Compound  System  Functional  Remark  Result
H_i in a-Ga-Zn-O (Ga:Zn = 1:1)  mean of the values at the individual sites  HISS  a learned potential made the glass; not checked against measurements; some of its traps are shallow in r2SCAN, and may ionise in a larger cell  trap depth E_c − E_t (+/-) 0.11 eV; (+1/-1) charge transition level below the conduction band minimum, after any downhill hop in each charge state 0.11 eV
self-trapped holes (a peroxide at charge +2) in amorphous InGaZnO4 of low density (5.53 g/cm³)  on atoms within a few Å of an O site at the top of the valence band, originally bonded to Zn at 1.89 Å, Zn at 1.91 Å, In at 2.13 Å  r2SCAN meta-GGA  a learned potential made the glass; not checked against measurements, and a related check on crystals missed; a single hole may be bound too weakly; one site in one model; the holes would rather be in the valence band  trap depth E_c − E_t (2+/+) 1.81 eV; trap depth E_c − E_t (+/0) 1.50 eV; trap level E_t − E_v (2+/+) -0.56 eV; trap level E_t − E_v (+/0) -0.26 eV
O interstitial in amorphous In-Ga-Zn-O (In:Ga:Zn = 5:1:6)  at a site where it rests at charge 0 as a peroxide ion, with O bonded to Zn at 1.97 Å, Zn at 1.99 Å, and O bonded to In at 2.15 Å, In at 2.24 Å  HSE06 hybrid DFT  a learned potential made the glass; not checked against measurements, and a related check on crystals missed; a single hole may be bound too weakly; one site in one model  trap depth E_c − E_t (0/-) -0.03 eV; trap depth E_c − E_t (-/2-) 0.88 eV; trap level E_t − E_v (0/-) 2.25 eV; trap level E_t − E_v (-/2-) 1.34 eV
N on O's site in amorphous In-Ga-Zn oxide (In:Ga:Zn = 2:1:2)  at an O site originally bonded to Ga at 1.94 Å, Zn at 1.98 Å, Zn at 1.99 Å, In at 2.22 Å  HISS  a learned potential made the glass; not checked against measurements, and a related check on crystals missed; a single hole may be bound too weakly; one site in one model; includes a lasting rearrangement of the glass  trap depth E_c − E_t (+/0) 1.00 eV; trap depth E_c − E_t (0/-) 1.29 eV; trap level E_t − E_v (+/0) 2.30 eV; trap level E_t − E_v (0/-) 2.01 eV
amorphous indium gallium oxide (1:1 In:Ga) with one O replaced by N  fourfold O site in the pristine host, with Ga at 2.02 Å and In at 2.09, 2.17 and 2.33 Å  DD-PBE0  a learned potential made the glass; not checked against measurements, and a related check on crystals missed; a single hole may be bound too weakly; one site in one model  trap depth E_c − E_t (+/0) 1.62 eV; trap depth E_c − E_t (0/-) 2.13 eV; trap level E_t − E_v (+/0) 2.15 eV; trap level E_t − E_v (0/-) 1.64 eV
N_O defect in a-In-Ga-Zn-O with a cation ratio of In:Ga:Zn = 4:2:3  fourfold O site in the pristine host, with Zn at 1.94 Å and In at 2.12, 2.24 and 2.28 Å  HSE06 (relaxed in HSE06)  a learned potential made the glass; not checked against measurements, and a related check on crystals missed; one site in one model  trap depth E_c − E_t (+/0) 0.65 eV; trap depth E_c − E_t (0/-) 1.00 eV; trap level E_t − E_v (+/-) 1.32 eV; trap level E_t − E_v (+/0) 1.49 eV; trap level E_t − E_v (0/-) 1.14 eV
OH_N defect in free-standing single-layer h-BN  -  r2SCAN+rVV10  one charge is never the lowest in HSE06 (negative U); the conduction band edge is a weakly bound state; such values missed their lab check  trap depth E_c − E_t (2+/+) 6.00 eV; trap depth E_c − E_t (+/0) 5.73 eV
O_i in a-In-Ga-O (In:Ga = 1:5)  where, in charge state 0, a peroxide bond joins an O lying 2.00 and 2.02 Å from two Ga atoms to an O lying 1.86 Å from Ga and 2.52 Å from In  r2SCAN meta-GGA  a learned potential made the glass; not checked against measurements, and a related check on crystals missed; the RPA puts such levels lower in energy; one site in one model  trap depth E_c − E_t (0/2-) 1.08 eV